{"compound": "monoclinic hafnium oxide", "system": "nearest-neighbor Nb_Hf–Sn_Hf pair, charge 0, spin 1/2, about C1 symmetry, nucleus: Hf with 7 O at 2.05 to 2.25 Å, 3.4 Å from the atom with the most spin", "method": "r2SCAN on HSE06 geometries", "remark": "hardly checked against measurements for such a metal; the isotropic part lacks core polarization", "isotropic ¹⁷⁷Hf hyperfine coupling a [MHz]": 7.32, "axial ¹⁷⁷Hf hyperfine coupling b (A∥ = a + 2b) [MHz]": 0.51}